| Formula | Theory | Remark | Insulator mass density ρ [g/cm3] | High-frequency dielectric constant of the insulator |
|---|---|---|---|---|
| amorphous Ti0.8Sc0.2O1.9 on GaN | r²SCAN | a learned potential made the glass | 3.449 | 4.668 |
| GaN with an a-Al$_{0.9}$La$_{0.1}$O$_{1.5}$ overlayer | r²SCAN | a learned potential made the glass | 3.393 | 2.827 |
| 4H-SiC with an a-Al$_{0.8}$La$_{0.2}$O$_{1.09}$N$_{0.27}$ overlayer | r²SCAN | a learned potential made the glass | 3.785 | 3.326 |
| amorphous Sr0.9Al0.1O1.05 on InP | r²SCAN | a learned potential made the glass; this method failed its lab check | 4.289 | 3.281 |
| 4H-SiC with an a-Ca$_{0.9}$Hf$_{0.1}$O$_{1.1}$ overlayer | r²SCAN | a learned potential made the glass | 3.602 | 3.366 |
| GaN with an a-Ti$_{0.8}$Hf$_{0.2}$O$_{1.22}$N$_{0.52}$ overlayer | r²SCAN | a learned potential made the glass | 4.913 | 6.006 |
| MoTe$_{2}$ monolayer with an a-Al$_{2}$O$_{3}$ overlayer | r²SCAN | a learned potential made the glass; this method failed its lab check | 3.015 | 2.713 |
| 4H-SiC with an a-Ca$_{0.9}$Sc$_{0.1}$O$_{1.05}$ overlayer | r²SCAN | a learned potential made the glass | 3.019 | 3.414 |